Simulation summary

Q: What does r2SCAN+rVV10 give for a Nb atom (in F3Nb; bonded to 3 F, and to 3 O of the surface) of the adsorbed product of the step O-H* + O-NbF4* → (O)2NbF3* + HF (earlier: NbF5 monomer binds at O-H and loses F as HF) on amorphous SiO$_2$ bearing 4.1 OH groups per square nanometer (adsorption density 0.69 nm⁻²) (remark: one small patch, and a learned potential made the glass; the surface is metastable, as it has a lower form; the product may have lower forms)?
A: The distance from Nb to its nearest bonded F neighbour is 1.87 Å, the longest Nb–F bond length is 1.93 Å, the shortest Nb(adsorbate)–O(surface) bond length is 1.88 Å, the longest Nb–O bond length to the surface is 2.36 Å and the height z (z = 0 at the top heavy atom of the adsorbate-free surface) is 0.2 Å.